First-principles data

Cu(Co)^0 in CoCuAl6 (space group #47) (supercell size: 32 atoms) was studied in r2SCAN meta-GGA, where its electronic density of states near the Fermi level (within about 0.4 eV) equals 0.410 states/eV per atom.